DFT results

monoclinic Sc2TiSiO7(0 1 0) surface (space group Cm), 8.7-Å-thick slab by DFT (PBEsol) => nearest-neighbor distance averaged over all atoms 1.773 Å, geometric slab thickness excluding atomic radii 7.675 Å, shortest nearest-neighbor distance 1.625 Å
monoclinic Hf3CN2(1 0 0) surface (space group C2/m), 14.6-Å-thick slab by DFT (PBE) => nearest-neighbor distance averaged over all atoms 2.223 Å, geometric slab thickness excluding atomic radii 12.84 Å, shortest nearest-neighbor distance 2.160 Å
zinc blende MgSe(1 1 0) surface, 12.6-Å-thick slab by DFT (r2SCAN) => nearest-neighbor distance averaged over all atoms 2.528 Å, geometric slab thickness excluding atomic radii 10.76 Å, shortest nearest-neighbor distance 2.487 Å
NiSi2 (space group P-3m1), (0001) surface, 15.9 Å film by DFT (PBEsol) => nearest-neighbor distance averaged over all atoms 2.362 Å, geometric slab thickness excluding atomic radii 14.26 Å, shortest nearest-neighbor distance 2.317 Å
2H-ZnSe(10-10) surface, 7.0-Å-thick slab by DFT (PBE) => nearest-neighbor distance averaged over all atoms 2.403 Å, geometric slab thickness excluding atomic radii 5.110 Å, shortest nearest-neighbor distance 2.359 Å
MgZnSe2 (space group P63mc), (10-10) surface, 3.6 Å film by DFT (PBE) => nearest-neighbor distance averaged over all atoms 2.427 Å, geometric slab thickness excluding atomic radii 2.470 Å, shortest nearest-neighbor distance 2.390 Å
tetragonal ordered NiSe0.5Te0.5 (space group P4mm), isolated sheet, 1 layer thick by PBE+D3(BJ) => nearest-neighbor distance averaged over all atoms 2.399 Å, thickness t measured between outermost atomic centres 3.362 Å, unit-cell edge length a 3.559 Å
AsSbSTe2 (space group C2/m), (010) surface, 4.0 Å film by DFT (PBE) => nearest-neighbor distance averaged over all atoms 2.501 Å, geometric slab thickness excluding atomic radii 3.825 Å, shortest nearest-neighbor distance 2.329 Å
BiSbI6 (space group R3), sheet, 2 layers by PBE+D3(BJ) => nearest-neighbor distance averaged over all atoms 3.043 Å, thickness t measured between outermost atomic centres 10.49 Å, average layer-to-layer distance 6.885 Å
monoclinic ZrTa4C5(1 0 0) surface (space group C2/m), 18.3-Å-thick slab by DFT (PBEsol) => nearest-neighbor distance averaged over all atoms 2.156 Å, geometric slab thickness excluding atomic radii 17.13 Å, shortest nearest-neighbor distance 2.005 Å
CsCl-type RuSi(1 1 0) surface (space group Pm-3m), 12.5-Å-thick slab by DFT (PBE) => nearest-neighbor distance averaged over all atoms 2.490 Å, geometric slab thickness excluding atomic radii 10.45 Å, shortest nearest-neighbor distance 2.434 Å
trigonal SnPb2SeTe2(11-20) surface (space group P-3m1), 6.6-Å-thick slab by DFT (r2SCAN) => nearest-neighbor distance averaged over all atoms 3.039 Å, geometric slab thickness excluding atomic radii 4.410 Å, shortest nearest-neighbor distance 2.945 Å